{"compound": "NaIr2ZnGe2", "space_group": "P4/nmm, #129", "method": "r2SCAN+rVV10", "crystal density [g/cm³]": 9.80, "cohesive energy of the solid [eV atom⁻¹]": 4.67, "D(EF) [per eV per atom]": 0.27}
{"compound": "Ga3Ti8N6", "space_group": "P-6m2, #187", "method": "a learned potential, on a structure that the potential relaxed and DFT didn't", "mean atomic volume of the structure optimised with a machine-learned potential and not with DFT [Å³ per atom]": 11.56, "energy of formation ΔEf from a machine-learned interatomic potential at the geometry optimized with that potential rather than DFT [eV atom⁻¹]": -1.437, "MLIP energy above competing phases (MLIP-relaxed structure, no DFT relaxation) [meV per atom]": 8}